When Ga on Si's site next to O on C's site in 4H-SiC (P63mc) (4H polytype, charge -1, on the C site with 4 Si at 1.89 Å and the Si site with 4 C at 1.89 to 1.90 Å) is calculated with DFT (r2SCAN) (remark: such values missed their lab check), the Si 2p binding energy shift relative to defect-free bulk in the initial-state approximation (single atom 3.1 Å from the defect centre) is -0.47 eV, the initial-state C 1s core-level binding-energy shift relative to the perfect crystal, averaged over 2 atoms 3.5 Å from the defect center is -0.51 eV, the Si 2p binding energy shift relative to defect-free bulk in the initial-state approximation (single atom 3.5 Å from the defect centre) is -0.54 eV, the Si 2p binding energy shift relative to defect-free bulk in the initial-state approximation (single atom 3.6 Å from the defect centre) is -0.24 eV, the initial-state C 1s core-level binding-energy shift relative to the perfect crystal, averaged over 2 atoms 3.7 Å from the defect center is -0.32 eV and the Si 2p binding energy shift relative to defect-free bulk in the initial-state approximation (single atom 4.0 Å from the defect centre) is -0.47 eV.